Calculated properties

Calculations on Pb2UCl8 in C2/m with r2SCAN+rVV10 yield a chlorine 3p occupation number per atom of 5.4 and a centroid of the occupied Cl 3p PDOS (E_VBM = 0) of -3.06 eV.
With r2SCAN+rVV10 with HSE06 band edges, we obtain for PbSe(110) [Fm-3m] covered by ZrO2(110) [Pca21] (remark: this method missed its lab check) a conduction-band offset (ZrO2 minus PbSe) of 2.32 eV.
Calculations on PtS2O6F2 in P-3 with r2SCAN+rVV10 yield a root-mean-square displacement of Pt along one axis at 0 K of 0.036 angstrom, a root-mean-square displacement of S along one axis at 0 K of 0.047 angstrom, a root-mean-square displacement of O along one axis at 0 K of 0.069 angstrom and a root-mean-square displacement of F along one axis at 0 K of 0.073 angstrom.
Calculations on CuCdAlS3 in Cm with r²SCAN yield a h⁺ polaron eff. mass of 1.6 m₀.
With r2SCAN+SOC, we obtain for hole carriers in Sr5Si2N6 in C2/c a maximum PF/τ at 600 K of 14 ×10¹⁰ W/(m K² s) and a maximum PF/τ at 900 K of 18 ×10¹⁰ W/(m K² s).
Calculations on ScFe2In in Pmma with r2SCAN+SOC yield an In orbital moment for magnetization along the c axis of 0.002 μB and an orbital moment of In for a-axis magnetisation of -0.001 μB.
Calculations on the 197Au Mössbauer spectrum of Rb5AuO in C2/c with r²SCAN yield a quadrupole splitting (QS) at the Au site of -0.47 mm/s, a main component V_zz of the EFG tensor at Au of -4.44 ×10²¹ V/m² and an Au quadrupolar asymmetry parameter η_Q of 0.09.
Calculations on Rb2MoO2S2 in C2/c (temperature: 300 K) with r2SCAN+rVV10 yield a heat-capacity-weighted mean anharmonic linewidth relative to frequency (%) of 3.0.
Calculations on Sc3CoIr2 in Cmmm with r2SCAN+SOC yield an orbital moment of Co for a-axis magnetisation of 0.039 μB and a Co orbital moment for magnetization along the b axis of 0.040 μB.
With r2SCAN+rVV10, we obtain for the 197Au Mössbauer effect in K4AuBr3 in Cmmm a quadrupole splitting (QS) at the Au site of -0.07 mm/s, a main component V_zz of the EFG tensor at Au of -0.56 ×10²¹ V/m² and an Au quadrupolar asymmetry parameter η_Q of 0.79.
With HSE06+SOC, we obtain for hole carriers in Ta2NiSe7 in C2/m a thermopower at 600 K for a doping level of 1e+18 cm⁻³ of -2 uV/K and a thermopower at 600 K for a doping level of 1e+20 cm⁻³ of 6 uV/K.
With r²SCAN, we obtain for Zn2(BO3)(OH) in P21 (temperature: 300 K) an intragranular κ_lat along the a axis (grain size 100 nm) of 2.9 W/m·K and an intragrain lattice thermal conductivity along b for a grain size of 100 nm of 4.4 W/m·K.